Computed values

We ran hybrid DFT (HSE06) on the (11-20) surface of CsCaInBr6 (P312) (14.4 Å film) and found that its γ_surf is 0.12 J m-2.